DFT results

We ran MACE-MPA-0+D3(BJ) (machine-learned potential) on Al₂AsO₈P in I4̄ and found that its single-crystal elastic constant C44 is 17.21 GPa, its Γ-point frequency of the computational cell's topmost phonon branch is 1127 1/cm, its ΔE_mix vs. I4̄ AlAsO₄ and I4̄ AlPO₄ is -0.460 meV atom⁻¹, its Hill-averaged Poisson ratio is 0.121, its longitudinal wave velocity of the polycrystalline aggregate is 4.266 km s⁻¹ and its transverse sound velocity vt of the polycrystalline aggregate is 2.801 km s⁻¹.
We ran MACE-MPA-0 (machine-learned potential) on Li₄Ag₂InBi intermetallic in R3m and found that its single-crystal elastic constant C44 is 11.87 GPa.
We ran PET-OMAD-S (machine-learned potential) on HfZrN2 in P-6m2 and found that its single-crystal elastic constant C44 is 140.3 GPa, its Hill-averaged Poisson ratio is 0.239, its longitudinal wave velocity of the polycrystalline aggregate is 6.371 km s⁻¹, its transverse sound velocity vt of the polycrystalline aggregate is 3.732 km s⁻¹ and its Debye temperature (elastic) is 545.3 K.
We ran SevenNet-l3i5 (machine-learned potential) on NbCo₂Ni intermetallic in P4/mmm and found that its single-crystal elastic constant C44 is 64.47 GPa and its Hill-averaged Poisson ratio is 0.381.
We ran SevenNet-l3i5 (machine-learned potential) on PbMg2S3O12 in P63/m and found that its single-crystal elastic constant C44 is 26.58 GPa, its Γ-point frequency of the computational cell's topmost phonon branch is 1200 1/cm, its Hill-averaged Poisson ratio is 0.224, its longitudinal wave velocity of the polycrystalline aggregate is 4.636 km s⁻¹, its transverse sound velocity vt of the polycrystalline aggregate is 2.765 km s⁻¹ and its Debye temperature (elastic) is 381.1 K.
When In₂Ga₅P₇ (indium gallium phosphide) in R3m is calculated with PET-OMat-S (machine-learned potential), the single-crystal elastic constant C44 is 36.80 GPa.
We ran PBEsol on ferroelectric LiO₃Ta and found that its single-crystal elastic constant C44 is 97.53 GPa, its Hill-averaged Poisson ratio is 0.216, its longitudinal wave velocity of the polycrystalline aggregate is 5.824 km s⁻¹, its transverse sound velocity vt of the polycrystalline aggregate is 3.505 km s⁻¹ and its Debye temperature (elastic) is 526.5 K. In experiments on it, the C44 is 94 GPa (trigonal, single crystal, constant electric field), the Poisson's ratio is 0.207 (trigonal, 298 K, Hill average of single-crystal elastic constants), the longitudinal speed of sound is 6.19 km/s (acoustic velocity for backward Brillouin scattering), the transverse speed of sound is 3.6 km/s and the Debye temperature is 504 K (from elastic constants, tantalum-rich crystal).
We ran PET-MAD-S 1.6 (machine-learned potential) on HfZrTiN₃ (hafnium zirconium titanium nitride) in P3m1 and found that its single-crystal elastic constant C44 is 177.6 GPa and its Hill-averaged Poisson ratio is 0.242.
When CN₂Ti₃ in P3̄m1 is calculated with PET-OMAD-S (machine-learned potential), the single-crystal elastic constant C44 is 199.0 GPa.
We ran PET-MAD-S 1.6 (machine-learned potential) on MgHgZnTe₃ (magnesium mercury zinc telluride) in P3m1 and found that its single-crystal elastic constant C44 is 13.61 GPa, its Hill-averaged Poisson ratio is 0.326, its longitudinal wave velocity of the polycrystalline aggregate is 3.262 km s⁻¹, its transverse sound velocity vt of the polycrystalline aggregate is 1.658 km s⁻¹ and its Debye temperature (elastic) is 173.3 K.
When anatase-type O₂Zr is calculated with r2SCAN, the single-crystal elastic constant C44 is 19.65 GPa, the Hill-averaged Poisson ratio is 0.399, the longitudinal wave velocity of the polycrystalline aggregate is 7.101 km s⁻¹, the transverse sound velocity vt of the polycrystalline aggregate is 2.911 km s⁻¹ and the Debye temperature (elastic) is 403.6 K. Experiment gives O2Zr (phase not stated) a Poisson's ratio of 0.31 (engineering ceramic), a longitudinal speed of sound of 7020 m/s, or 7.02 km/s (ceramic, sample density 5.70 g/cm3) and a transverse speed of sound of 3660 m/s (ceramic, sample density 5.70 g/cm3).
When AsIn₃PSb in P3m1 is calculated with MACE-MPA-0 (machine-learned potential), the single-crystal elastic constant C44 is 16.02 GPa, the Hill-averaged Poisson ratio is 0.331, the Vickers hardness (empirical model) is 2.846 GPa, the longitudinal wave velocity of the polycrystalline aggregate is 3.799 km s⁻¹, the transverse sound velocity vt of the polycrystalline aggregate is 1.911 km s⁻¹ and the Debye temperature (elastic) is 203.8 K.
We ran PET-OMat-S (machine-learned potential) on YScIn₂N₄ (yttrium scandium indium nitride) in R3m and found that its single-crystal elastic constant C44 is 82.09 GPa and its Hill-averaged Poisson ratio is 0.253.
We ran PET-MAD-S 1.6 (machine-learned potential) on HfTi₄VN₆ (hafnium titanium vanadium nitride) in P3m1 and found that its single-crystal elastic constant C44 is 186.7 GPa and its Hill-averaged Poisson ratio is 0.255.
We ran MACE-MPA-0 (machine-learned potential) on Pt₃PdSb₈ (platinum palladium antimonide) in R3̄ and found that its single-crystal elastic constant C44 is 47.26 GPa, its Γ-point frequency of the computational cell's topmost phonon branch is 179.7 1/cm, its Hill-averaged Poisson ratio is 0.293, its longitudinal wave velocity of the polycrystalline aggregate is 3.848 km s⁻¹, its transverse sound velocity vt of the polycrystalline aggregate is 2.081 km s⁻¹ and its Debye temperature (elastic) is 241.3 K.
We ran PET-OMat-S (machine-learned potential) on TiNbInC (titanium niobium indium carbide) in P6̄m2 and found that its single-crystal elastic constant C44 is 89.64 GPa.
When MgZnSn₂O₆ (magnesium zinc tin oxide) in R3 is calculated with MACE-MPA-0 (machine-learned potential), the single-crystal elastic constant C44 is 43.07 GPa, the Γ-point frequency of the computational cell's topmost phonon branch is 595.8 1/cm, the Hill-averaged Poisson ratio is 0.326, the longitudinal wave velocity of the polycrystalline aggregate is 6.131 km s⁻¹, the transverse sound velocity vt of the polycrystalline aggregate is 3.113 km s⁻¹ and the Debye temperature (elastic) is 456.4 K.
We ran r2SCAN on K₅Ca₂P₃ (potassium calcium phosphide) in I4/mmm and found that its single-crystal elastic constant C44 is 14.18 GPa, its Hill-averaged Poisson ratio is 0.234, its longitudinal wave velocity of the polycrystalline aggregate is 4.865 km s⁻¹, its transverse sound velocity vt of the polycrystalline aggregate is 2.867 km s⁻¹ and its Debye temperature (elastic) is 300.5 K.
We ran SevenNet-0 (machine-learned potential) on YFeNi₃Pt intermetallic in P6̄m2 and found that its single-crystal elastic constant C44 is 47.06 GPa, its Γ-point frequency of the computational cell's topmost phonon branch is 288.9 1/cm, its Hill-averaged Poisson ratio is 0.348, its longitudinal wave velocity of the polycrystalline aggregate is 4.796 km s⁻¹, its transverse sound velocity vt of the polycrystalline aggregate is 2.313 km s⁻¹ and its Debye temperature (elastic) is 314.7 K.
We ran PBEsol on ordered Na₀.₅K₀.₅Cl in P4/mmm and found that its single-crystal elastic constant C44 is 7.94 GPa, its Hill-averaged Poisson ratio is 0.271, its longitudinal wave velocity of the polycrystalline aggregate is 4.257 km s⁻¹, its transverse sound velocity vt of the polycrystalline aggregate is 2.387 km s⁻¹ and its Debye temperature (elastic) is 265.3 K.
When C₂SiW in P3m1 is calculated with PET-OMat-S (machine-learned potential), the single-crystal elastic constant C44 is 63.91 GPa.
When Hf₁₂CoAgBi₄ intermetallic in P6̄2m is calculated with MACE-MPA-0 (machine-learned potential), the single-crystal elastic constant C44 is 67.62 GPa, the Γ-point frequency of the computational cell's topmost phonon branch is 232.2 1/cm, the ΔE_mix vs. P6̄2m Hf₆CoBi₂ and P6̄2m Hf₆AgBi₂ is -10.73 meV atom⁻¹, the Hill-averaged Poisson ratio is 0.318, the longitudinal wave velocity of the polycrystalline aggregate is 3.621 km s⁻¹ and the transverse sound velocity vt of the polycrystalline aggregate is 1.872 km s⁻¹.
When TiMoN₂ (titanium molybdenum nitride) in P6̄m2 is calculated with MACE-MPA-0 (machine-learned potential), the single-crystal elastic constant C44 is 86.10 GPa and the Hill-averaged Poisson ratio is 0.321.
When CoPt₃Cu₂ intermetallic in P3m1 is calculated with MACE-MPA-0 (machine-learned potential), the single-crystal elastic constant C44 is 56.97 GPa and the Hill-averaged Poisson ratio is 0.338.
We ran MACE-MPA-0 (machine-learned potential) on BInP₂ in P3m1 and found that its single-crystal elastic constant C44 is 21.77 GPa, its Hill-averaged Poisson ratio is 0.350, its Vickers hardness (empirical model) is 3.539 GPa, its longitudinal wave velocity of the polycrystalline aggregate is 4.886 km s⁻¹, its transverse sound velocity vt of the polycrystalline aggregate is 2.346 km s⁻¹ and its Debye temperature (elastic) is 298.1 K.
We ran MACE-MPA-0 (machine-learned potential) on Al₃As₂InN₂ in P3m1 and found that its single-crystal elastic constant C44 is 30.09 GPa, its Γ-point frequency of the computational cell's topmost phonon branch is 658.3 1/cm, its Hill-averaged Poisson ratio is 0.354, its Vickers hardness (empirical model) is 4.429 GPa, its longitudinal wave velocity of the polycrystalline aggregate is 5.419 km s⁻¹ and its transverse sound velocity vt of the polycrystalline aggregate is 2.579 km s⁻¹.
We ran MACE-MPA-0 (machine-learned potential) on BHf₈N₃O₄ in R3̄m and found that its single-crystal elastic constant C44 is 90.92 GPa, its Γ-point frequency of the computational cell's topmost phonon branch is 627.7 1/cm, its Hill-averaged Poisson ratio is 0.317, its longitudinal wave velocity of the polycrystalline aggregate is 5.003 km s⁻¹, its transverse sound velocity vt of the polycrystalline aggregate is 2.590 km s⁻¹ and its Debye temperature (elastic) is 376.6 K.
When CoNiCu intermetallic in I4mm is calculated with MACE-MPA-0 (machine-learned potential), the single-crystal elastic constant C44 is 108.9 GPa.
When AlAsIn₂P₂ in P3m1 is calculated with PET-OMAD-S (machine-learned potential), the single-crystal elastic constant C44 is 26.15 GPa.
We ran PBE on Cl₃PSc₂ in P4/mmm and found that its single-crystal elastic constant C44 is 18.40 GPa and its Γ-point frequency of the computational cell's topmost phonon branch is 272.0 1/cm.
We ran PET-OMat-S (machine-learned potential) on CoAuSi₄ (cobalt gold silicide) in R3̄m and found that its single-crystal elastic constant C44 is 14.27 GPa.
We ran SevenNet-l3i5+D3(BJ) (machine-learned potential) on Br₂Cs₂I₄Sn in I4/mmm and found that its single-crystal elastic constant C44 is 6.22 GPa, its Hill-averaged Poisson ratio is 0.331, its longitudinal wave velocity of the polycrystalline aggregate is 1.982 km s⁻¹, its transverse sound velocity vt of the polycrystalline aggregate is 0.995 km s⁻¹ and its Debye temperature (elastic) is 96.33 K.